Calculated properties

[HSE06 on r2SCAN geometries] a-InGaZnO4, O atom (neighbours Ga at 1.82 Å (which has 4 O), Zn at 1.97 Å (4 O), In at 2.12 Å (5 O); 4.28 Å from the defect) at an O vacancy holding one H (charge 0; as H on metal; the missing O was bonded to 1 In, 2 Ga and 1 Zn; nearest metals Ga at 1.8 Å, Zn at 2.1 Å, In at 2.3 Å, Ga at 2.4 Å and In at 3.3 Å) (remark: not checked against measurements; a learned potential made the glass; it may ionize in a larger cell; this form is never the stable one in HSE06): isotropic component of the ¹⁷O hyperfine tensor = -63.2 MHz, principal value of A(¹⁷O) with the smallest magnitude = -53.1 MHz, oxygen-17 principal hyperfine parameter A of intermediate magnitude = -53.4 MHz, ¹⁷O hyperfine principal value (largest in magnitude) = -83.0 MHz
[r2SCAN on HSE06 geometries] 4H-SiC in P63mc, (B_C–Mg_Si) defect complex, 4H polytype, charge 0, spin 1/2, on the hexagonal site of Si and the quasi-cubic site of C, about C1 symmetry, nucleus: Mg with 3 C at 2.05 to 2.15 Å and 1 B at 2.29 Å, part of the defect, 2.15 Å from the atom with the most spin (remark: this charge is never the stable one): ²⁵Mg nuclear quadrupole coupling constant = -20.1 MHz, spin density integrated over the atom's Voronoi cell = 0.035 electrons
[DD-RSH-CAM] zinc-blende CdTe in F-43m, Rh on Cd's site (remark: this charge state isn't settled): nearest-neighbor Rh-Te distance (charge state +1) = 2.65 angstrom, off-center displacement of Rh (charge state +1) = 0.04 angstrom, nearest-neighbor Rh-Te distance (charge state 0) = 2.70 angstrom, off-center displacement of Rh (charge state 0) = 0.07 angstrom, nearest-neighbor Rh-Te distance (charge state -1) = 2.69 angstrom, off-center displacement of Rh (charge state -1) = 0.21 angstrom
[LAK on r2SCAN geometries] cubic SrTiO3 (Pm-3m) doped with Sn on 6.25% of the Ti sites (1.0×10²¹ cm⁻³), periodically doped with neutral impurities, r2SCAN cell parameters from before doping, excluding SOC (remark: not checked against measurements; forms that distort the whole host were lower): rms electron–impurity matrix element times supercell volume at momentum transfer 0.80 Å⁻¹, 0.09 eV from the band edge = 120 eV Å³
[r2SCAN ΔSCF on r2SCAN+rVV10 geometries] Ir(111), with a quarter layer of O in fcc hollows (2×2), C atom (bonded to 3 F, and to O of the surface) of intact adsorbed CF3, coverage 0.98 per nm² (remark: its lab check passed, but had no case like this; a bond of the surface opens): C 1s core-level binding energy (CLBE, Fermi-level reference, aligned to one measured peak) = 291.40 eV
[ωB97M-V//ωB97X-D3(BJ)] the gas-phase dissociation WOCl4(thf)⁻ → WOCl3(thf) + Cl⁻, thf: tetrahydrofuran (remark: not checked against measurements): E_diss at 0 K = 2.27 eV
[PBEsol] bixbyite In2O3 in Ia-3, Zn_In defect, site In (C2), neutral defect, 1 unpaired spin (remark: its small supercell probably lowers the symmetry; sensitive to a small gap between the defect's levels): on-site force constant of Zn along the softest direction = 5.1 eV/Å², intermediate principal value of the onsite force-constant tensor Φii of the zinc atom = 8.7 eV/Å², on-site force constant of Zn along the stiffest direction = 9.3 eV/Å²
[r2SCAN+rVV10] hydroxylated monoclinic HfO2(-111), with 2.3 terminal OH and 2.3 bridging OH per nm², reaction O-H* + O-Zr(NMe2)3* → (O)2Zr(NMe2)2* + HNMe2 (later ligand exchange; following O-H* + Zr(NMe2)4 → O-Zr(NMe2)3* + HNMe2; the grafted Zr is bonded to two O of the surface), 1.31 nm² cell: zero-point energy correction to the activation energy = -0.09 eV
[LC-ωPBE-D3(BJ)/SMD//B3LYP-D4 with no outer waters] the aqueous equilibrium [VO(C2H5NO2)(OH)2(H2O)2]⁺ + C2H5NO2 ⇌ [VO2(C2H5NO2)2(H2O)]⁺ + 2 H2O, ligand, in any protonation state: glycinate (remark: not checked against measurements, and ωB97M-V/SMD's mean absolute error on binding constants is 9.3 log units): log K at 25 °C = 6.1
[a mean-field microkinetic model on r2SCAN+rVV10//rev-vdW-DF2 (worse than guessing on published processes)] thermal ALD of RuAl on Al-terminated RuAl(100) from Ru(dmbd)(CO)3, then Al(CH3)3, then H2, doses: 10 Pa for 2 s then 100 Pa for 10 s then 100 Pa for 10 s, with 5 s purges, dmbd: 2,3-dimethylbutadiene (remark: this model missed its lab check; growth from the precursor alone may be false; the model has no sink for the precursor's carbon, so any that stays limits growth; the cycles deposit an excess of the co-reactant's metal, with solid Al2O3 favoured; the co-reactant alone keeps depositing its own metal): net areal density of Ru atoms added per cycle at 400 °C = 0.0089 atoms/nm²
[optB86b-vdW on r2SCAN geometries] IrSi in Pnma, Pt on Ir's site, rich limits set by the pure elements or spontaneous vacancies, ignoring other compounds (remark: not checked against measurements): defect formation energy of dissolved Pt, Ir-rich chemical potentials, bulk Pt reference = -0.31 eV, defect formation energy of dissolved Pt, Si-rich chemical potentials, bulk Pt reference = -1.61 eV
[r2SCAN on HSE06 geometries] wurtzite AlN in P63mc, Zr on Al's site next to a vacancy of N, charge 0, spin 1, about Cs symmetry, nucleus: N with 4 Al at 1.88 to 1.92 Å, 3.64 Å from the atom with the most spin, mean of 2 alike (remark: in a test radical the isotropic part was over 25% off the all-electron value): isotropic ¹⁴N hfcc = 9.30 MHz, dipolar hyperfine coupling T of ¹⁴N (A∥ = A_iso + 2T) = 1.16 MHz
[r2SCAN+rVV10] (111) surface of silicon with every outermost atom terminated by a single hydrogen atom, etch step (*Si)3SiBr + HCl(g) → (*Si)2SiBrCl + *SiH (HCl breaking the Si-Si back bond), 1.15 nm² surface cell (remark: its k-points omit Γ, so the gap may be too wide): slab HOMO energy vs. vacuum before the reaction step = -5.25 eV, energy of the lowest unoccupied state of the initial slab, referenced to vacuum = -3.82 eV
[DD-PBE0 on HSE06 geometries] MgO, Nb_Mg defect, charge +2, spin 1/2, about D4h symmetry, nucleus: O with 1 Nb at 2.00 Å and 5 Mg at 2.18 to 2.27 Å, 2.0 Å from the atom with the most spin, mean of 2 alike: ¹⁷O isotropic hyperfine coupling constant = 2.31 MHz, A_dip(¹⁷O) (A∥ = A_iso + 2A_dip) = -0.83 MHz, electric quadrupole interaction constant eQV_zz/h of O-17 = 0.46 MHz, spin density integrated over the atom's Voronoi cell = -0.004 electrons
[PBEsol] Li/Ta co-doped rocksalt GaN with 12.5% Li and 12.5% Ta on the cation sites, fully relaxed Ga36Li6Ta6N48 supercell, one special quasi-random structure (remark: not checked against measurements): a-axis lattice parameter = 4.261 angstrom
[HSE06] m-ZrO2, (Nb_Zr–Sc_Zr) defect complex, charge -1, spin 1/2, about C1 symmetry, nucleus: Sc with 7 O at 2.07 to 2.32 Å, part of the defect, 3.87 Å from the atom with the most spin (remark: transition-metal guests' couplings missed their lab check): smallest-magnitude principal value of the ⁴⁵Sc hyperfine tensor = 3.01 MHz, principal ⁴⁵Sc hyperfine coupling constant (second largest in magnitude) = 3.28 MHz, largest-magnitude principal value of the ⁴⁵Sc hyperfine tensor = 5.31 MHz, ⁴⁵Sc hyperfine A_iso (core-polarization term) = -0.70 MHz
[LAK on r2SCAN geometries] Al-site-doped AlP (F-43m) with 7.6×10²⁰ Zn atoms per cm³ (3.12% of that sublattice), periodically doped with neutral impurities, r2SCAN cell parameters from before doping, excluding SOC (remark: not checked against measurements): Fermi energy below the valence band edge for jellium doping of the pure host to the same hole density = 0.128 eV
[LAK with a full core hole on r2SCAN geometries] amorphous In-Ga-Zn oxide (In:Ga:Zn = 1:1:4), mean spectrum of 8 random O atoms, defect-free, quenched sample 5, 1 eV broadening, energy scale calibrated to ZnO's measured peak (remark: such values missed their lab check; a learned potential made the glass): rising-edge energy at 0.25 Mb in the O K-edge absorption spectrum = 531.89 eV, O K-edge absorption centroid position in the 528–548 eV window = 538.51 eV, energy of the sole O K-edge XANES peak = 534.2 eV
[HISS] Ga DB backed by three N atoms near the GaN(0001)/HfO2 interface, 0.7 Å into the GaN from interface 1, the Ga face, (0001), of GaN against HfO2, total charge 0, reaction: Ga• + NH3 → Ga-NH2 + H (remark: one path at one site in one model; the released atom ends up bonded, not free; the path may cross electronic states; an end point may not be fully relaxed; may include a change elsewhere in the stack; more than one step, with one saddle converged; the products have a lower arrangement; the end differs between HSE06 and r2SCAN; not checked against measurements): back-reaction barrier, Eb,rev = 1.11 eV
[r2SCAN on HSE06 geometries] corundum (Al2O3), (Mg_Al–Cu_i) defect complex, charge -1, spin 1/2, about C3 symmetry, nucleus: O with 4 Al at 1.85 to 1.98 Å, 3.39 Å from the atom with the most spin, mean of 3 alike (remark: this charge is never the stable one): electric quadrupole interaction constant eQV_zz/h of O-17 = 2.50 MHz, spin density integrated over the atom's Voronoi cell = 0.004 electrons
[harmonic transition-state theory on rev-vdW-DF2] reaction CoCp(CO)2* → CoCp(CO)* + CO* on Co/Si-terminated CoSi(100) precovered with 20.5 Co per nm², surface cell area 1.56 nm² (remark: this method missed its lab check on clean surfaces' barriers; no saddle was found on the path; may be too fast, as any rise to the separated fragments isn't counted): log10 of the reactive sticking coefficient at 300 °C = 0.0
[HSE06 ΔSCF on r2SCAN geometries] amorphous In-Ga-Zn-O (In:Ga:Zn = 2:3:1), O atom (neighbours Ga at 1.83 Å (which has 4 O), Ga at 1.92 Å (4 O), In at 2.36 Å (6 O), Zn at 2.42 Å (5 O)), no defects, quench #7 (remark: not checked against measurements; a learned potential made the glass): core-electron binding energy shift ΔCEBE of O 1s from the O mean in the defect-free film = 0.40 eV
[RPBE on rescaled rev-vdW-DF2 geometries] inward diffusion of N at the Ni/Si-terminated NiSi(010) surface, axes b < a < c, 1.7 N atoms/nm², from its most stable site on the surface to that up to 2.15 Å deep (remark: not checked against measurements; a whole plane shifted sideways, so it may depend on the slab's size): overall classical barrier height (ZPE excluded) = 2.14 eV
[DD-r2SCAN] low quartz (SiO2), (Mg_Si–Vac_O) defect complex, spin-polarized, total moment 0 μB at charge state 0 and 1 μB at charge state -1, not the lowest-energy structure but a metastable one at charge state -1 (remark: one vibration describes it poorly; from an extrapolated curve; such barriers missed their lab check, and real ones can be far lower): classical barrier for electron capture at charge state 0 (configuration-coordinate diagram) = 0.10 eV, Marcus barrier for conduction-band electron capture by the 0 charge state = 0.01 eV